Computed values

According to GGA-PBEsol, the band of the bend of OH bonded to Si (mixed with the rock of CH3 bonded to N; one mode per cell) at the reacting site after the step O-H* + Hf(NEtMe)4 → O-Hf(NEtMe)3* + HNEtMe on Si(100)-(2×1):H,OH (one of each per dimer, OH at the same end of every dimer in a row) (simulation cell of 1.2 nm²) (remark: not checked against measurements; the product may have lower forms; rough, from few k-points) has an IR band intensity per simulation cell (sum over both field directions parallel to the surface) of 12 km/mol.